DFT results

Ir on Sn's site in rutile SnO2 in P42/mnm (charge +1, spin 1, about D2h symmetry, nucleus: Sn with 6 O at 2.06 to 2.12 Å, 3.73 Å from the atom with the most spin, mean of 4 alike) was studied in HSE06 (remark: the isotropic part lacks core polarization), where its isotropic ¹¹⁹Sn hyperfine coupling constant A_iso equals 14.1 MHz and its ¹¹⁹Sn dipolar hyperfine coupling T (A∥ = a_iso + 2T) equals 0.40 MHz.
Within DD-PBE0 on HSE06 geometries, the Pt(Si)–Sn(Si) center in Si-I (charge +1, spin 1/2, about Cs symmetry, nucleus: Sn with 3 Si at 2.55 to 2.56 Å and 1 Pt at 2.59 Å, part of the defect, 3.92 Å from the atom with the most spin) (remark: the isotropic part lacks core polarization) is found to have an isotropic ¹¹⁹Sn hyperfine coupling constant A_iso of 83.1 MHz and a ¹¹⁹Sn dipolar hyperfine coupling T (A∥ = a_iso + 2T) of -7.06 MHz.
Li on Ga's site next to Sn on Ga's site in beta-Ga2O3 in C2/m (charge +1, spin 1, on the Ga site with 4 O at a mean 1.84 Å and the Ga site with 6 O at a mean 2.00 Å, about Cs symmetry, nucleus: Sn with 6 O at 2.01 to 2.12 Å, part of the defect, 4.49 Å from the atom with the most spin) was studied in HSE06 (remark: the isotropic part lacks core polarization), where its isotropic ¹¹⁹Sn hyperfine coupling constant A_iso equals 4.07 MHz and its ¹¹⁹Sn dipolar hyperfine coupling T (A∥ = a_iso + 2T) equals -0.18 MHz.
Within DD-PBE0 on HSE06 geometries, Sn on Ga's site next to interstitial H in wurtzite GaN in P63mc (charge +1, spin 1/2, about Cs symmetry, nucleus: Sn with 3 N at 2.07 to 2.08 Å, part of the defect and with the most spin) (remark: this charge is never the stable one; the isotropic part lacks core polarization) is found to have an isotropic ¹¹⁹Sn hyperfine coupling constant A_iso of -10772 MHz and a ¹¹⁹Sn dipolar hyperfine coupling T (A∥ = a_iso + 2T) of -291 MHz.
The Ga(Si)–Sn(Si) center in α-quartz SiO2 in P3221 (charge 0, spin 1/2, about C1 symmetry, nucleus: Sn with 4 O at 1.89 to 2.00 Å, part of the defect, 2.0 Å from the atom with the most spin) was studied in HSE06 (remark: the isotropic part lacks core polarization), where its isotropic ¹¹⁹Sn hyperfine coupling constant A_iso equals 339 MHz and its ¹¹⁹Sn dipolar hyperfine coupling T (A∥ = a_iso + 2T) equals 11.9 MHz.